Calculated properties

Crystal	Symmetry	Case	Theory	Result	expt.
wurtzite gallium arsenide	-	on the lattice of AlAs	GFN1-xTB (tight binding)	elastic constant C44 24.78 GPa; ν (Hill average) 0.349; longitudinal acoustic velocity (polycrystalline average) 5.013 km/s; transverse acoustic velocity v_T in polycrystalline form 2.413 km/s; Debye temperature derived from elastic moduli 289.6 K	unstrained GaAs (F-43m): Poisson's ratio 0.24, longitudinal speed of sound 5.09 km/s (298 K), transverse speed of sound 3.35 km/s (300 K); unstrained GaAs (cubic, F-43m): Debye temperature 344 K
Au (gold)	Fm-3m	-	r2SCAN	elastic constant C44 26.56 GPa	C44 42 GPa (cubic, single crystal, 296.5 K)
TiSiC2	P3m1	-	PET-MAD-S 1.6 (machine-learned potential)	elastic constant C44 60.88 GPa; ν (Hill average) 0.285; longitudinal acoustic velocity (polycrystalline average) 9.242 km/s; transverse acoustic velocity v_T in polycrystalline form 5.067 km/s; Debye temperature derived from elastic moduli 740.8 K	-
Sr2TiPbO6	P4/mmm	-	SevenNet-0 (machine-learned potential)	elastic constant C44 63.65 GPa	-
δ-titanium nitride	-	-	LDA	elastic constant C44 177.9 GPa; ν (Hill average) 0.228; longitudinal acoustic velocity (polycrystalline average) 10.35 km/s; transverse acoustic velocity v_T in polycrystalline form 6.143 km/s; Debye temperature derived from elastic moduli 970.4 K	C44 170 GPa (cubic), Poisson's ratio 0.19 (cubic), longitudinal speed of sound 9.4 km/s (Brillouin scattering), transverse speed of sound 5.72 km/s (Brillouin scattering), Debye temperature 636 K (B1, calorimetric, computed per mole of metal atoms only, low-temperature specific heat)
TiIn3O6	R3	-	PET-OMat-S (machine-learned potential)	elastic constant C44 50.70 GPa; ν (Hill average) 0.322; longitudinal acoustic velocity (polycrystalline average) 5.716 km/s; transverse acoustic velocity v_T in polycrystalline form 2.926 km/s; Debye temperature derived from elastic moduli 416.7 K	-
ZnSnS2	R-3m	-	WC	elastic constant C44 39.20 GPa; ν (Hill average) 0.337; longitudinal acoustic velocity (polycrystalline average) 4.763 km/s; transverse acoustic velocity v_T in polycrystalline form 2.364 km/s; Debye temperature derived from elastic moduli 292.0 K	-
YAl2GaN4	I4/mmm	-	PET-OMAD-S (machine-learned potential)	elastic constant C44 15.66 GPa; ν (Hill average) 0.365	-